Simulation summary

Task: estimate the HSE06 result for the Mg_Hf-Y_Hf associate in monoclinic ordered Hf0.5Zr0.5O2 (No. 7) (an ordered alloy) (remark: the host may rearrange around Mg_Hf–Y_Hf(+1); Mg_Hf–Y_Hf can rearrange into a lower defect; shallow levels aren't counted).
Answer: highest charge state in which the defect is stable 1 e

Q: What does HSE06 give for the Sn_Zn-Sn_Zn associate in wurtzite ZnO (remark: Sn_Zn–Sn_Zn(+4) may not be converged; shallow levels aren't counted)?
A: The highest charge state in which the defect is stable is 4 e.

Task: estimate the HSE06 result for Ba on Hf's site next to La on Hf's site in monoclinic HfO2 (P21/c) (remark: the host may rearrange around Ba_Hf–La_Hf(0); shallow levels aren't counted).
Answer: highest charge state in which the defect is stable 0 e

Q: What does HSE06 give for the Be_Ga-H_i associate in monoclinic Ga2O3 (remark: shallow levels aren't counted)?
A: The highest charge state in which the defect is stable is 1 e and the minimum stable defect charge q is 0 e.